Simulation summary

| crystal | space group | case | functional | remark | defect formation enthalpy ΔH_f [eV] |
|---|---|---|---|---|---|
| ordered AlP0.75As0.25 | R3m | neutral P monovacancy (site 2 of 3), 32-atom host supercell, chemical potentials taken from the elemental phases | PBEsol+D3(BJ) | doubtful: it includes the strain energy of another functional's geometry | 4.28 |
| PbSb2O6 | P-31m | neutral Pb interstitial, 27-atom cell, from the pure elements | r2SCAN meta-GGA | - | 2.73 |
| NaZnAs | P4/nmm | neutral As-on-Na antisite, 24-atom cell, from the pure elements | revPBE+D3(BJ) | doubtful: it includes the strain energy of another functional's geometry | 2.47 |
| GaAs | P3m1 | neutral Ga-on-As antisite, 36-atom cell, Ga-rich | DFT (PBE) | doubtful | 1.14 |
| InGa3Al2N6 | P3m1 | neutral Al-on-Ga antisite (site 1 of 3), 36-atom cell, from the pure elements | WC | doubtful: it includes the strain energy of another functional's geometry | -1.76 |
| tungsten disulfide | - | neutral S monovacancy in a sheet, biaxial ε_∥ = +1.2%, cell size 36 atoms, W-rich chemical potentials | DFT (PBEsol) | - | 1.87 |
| HfZrO4 | P21 | neutral Zr-on-Hf antisite, 24-atom cell, from the pure elements | PET-OMat-S (machine-learned potential) | - | 0.32 |
| Ga5AlN6 | P3m1 | neutral Al monovacancy, 48-atom host supercell, chemical potentials taken from the elemental phases | MACE-MPA-0 (machine-learned potential) | - | 8.26 |
| ordered Ge0.375Si0.625 | Cmm2 | neutral Si monovacancy (site 3 of 3), 32-site supercell, μ_Ge at the Ge-rich limit | SCAN | doubtful: it includes the strain energy of another functional's geometry | 3.58 |
| ScGaAl2P4 | P4/mmm | neutral Ga vacancy, under +3% of biaxial strain in the (001) plane, 32-atom cell, from the pure elements | DFT (PBE) | doubtful: it includes the strain energy of another functional's geometry | 2.11 |
| Mg2CdZnO4 | Pm | neutral Mg-on-Zn antisite, 32-atom cell, from the pure elements | DFT (PBE) | - | -2.45 |
| vacancy-ordered double perovskite Rb2WCl6 | Fm-3m | neutral W interstitial, 36-atom cell, from the pure elements | SevenNet-0 (machine-learned potential) | - | 4.10 |
| Pb2ZrTiO6 | Pmm2 | neutral O vacancy (next to 2 Zr), 30-atom cell, from the pure elements | DFT (PBE) | doubtful: it includes the strain energy of another functional's geometry | 4.94 |
| TlInTe5 | I-4 | neutral interstitial H atom, 28-atom host supercell, chemical potentials taken from the elemental phases | DFT (PBEsol) | - | 0.66 |
| ordered WSe1.75Te0.25 | P3m1 | neutral Te antisite on the W site (site 3 of 4), 36-atom host supercell, chemical potentials taken from the elemental phases | PET-OMat-S+D3(BJ) (machine-learned potential) | - | 3.78 |
| TiSi2TaC4 | P3m1 | neutral O interstitial, 32-atom cell, from the pure elements | DFT (PBE) | - | -1.58 |
| Al6PN2As3 | P31m | neutral Al antisite on the As site, 36-atom host supercell, chemical potentials taken from the elemental phases | DFT (PBE) | - | 2.55 |
| NbW3S7Se | P3m1 | neutral S antisite on the W site (site 3 of 3), 36-atom host supercell, chemical potentials taken from the elemental phases | r2SCAN+D3(BJ) | - | 5.70 |
| Mg2SnSiN4 | I-4 | neutral Mg monovacancy (site 2 of 2), 32-atom host supercell, chemical potentials taken from the elemental phases | DFT-LDA | - | 7.08 |
| In4Ga3P6As | Cm | neutral P monovacancy (site 2 of 6), 28-atom host supercell, chemical potentials taken from the elemental phases | r2SCAN meta-GGA | - | 3.23 |
| CdHgZnS3 | P3m1 | neutral Cd antisite on the Hg site, 24-atom host supercell, chemical potentials taken from the elemental phases | DFT (PBE) | - | -1.04 |
| Bi2Sb2Se3Te3 | - | neutral Se antisite on the Sb site (3-fold site) in a sheet, 20-atom host supercell, chemical potentials taken from the elemental phases | DFT (PBEsol) | - | 1.24 |
| NiCuSi | F-43m | neutral Cu monovacancy, 24-atom host supercell, chemical potentials taken from the elemental phases | vdW-DF | doubtful: it includes the strain energy of another functional's geometry | -2.19 |
| titanium nitride | I4/mmm | neutral N interstitial, in-plane strain: -4.5% biaxial, plane: (001), cell size: 32 atoms, μ_N at the N-rich limit | DFT (PBE) | doubtful: it includes the strain energy of another functional's geometry | 6.45 |